Simulation summary

r2SCAN ΔSCF on r2SCAN+rVV10 geometries gives a surface Al atom (bonded to 3 O, and to C of the adsorbate; 0.6 Å above the adsorbate-free surface's top heavy atom; one of 2 alike) beside reacted AlMe3 (split into CH3Al (on O) and 2 × CH3 (on Al)) on clean (0001) face of Al2O3 in the alpha phase (surface coverage 0.73 nm⁻²) (remark: its lab check passed, but had no case like this; its calibration, in a metal, may not carry over; other products may be lower) a core-level Al 2p3/2 binding energy (from the vacuum level of the adsorbate-free surface, calibrated to one measured line) of 77.57 eV.